1. Sb_2/β-Si3N4(10-10), NH2 density 4.5 nm⁻², NH density 4.5 nm⁻², energetically best arrangement flat on the substrate: r2SCAN+rVV10 (remark: may include a change of the surface itself) minimum intra-cluster Sb-Sb bond length 2.54 angstrom, nearest-neighbor distance to a surface N atom 2.44 angstrom, sum of the Bader charges of the cluster atoms -0.07 e, total Hirshfeld spin moment of the cluster 0.0 μ_B, cluster–substrate binding energy excluding the relaxation of the detached cluster (positive = bound) 0.82 eV
2. 3-atom Sb cluster on θ-TaN(0001) terminated by one monolayer of NH in the next N positions, most favorable stacked or standing-up configuration: GGA-PBEsol (remark: an idealized termination) minimum intra-cluster Sb-Sb bond length 2.73 angstrom, nearest-neighbor distance to a surface H atom 2.79 angstrom, sum of the Bader charges of the cluster atoms -0.20 e, total Hirshfeld spin moment of the cluster 1.1 μ_B, cluster–substrate binding energy excluding the relaxation of the detached cluster (positive = bound) 0.41 eV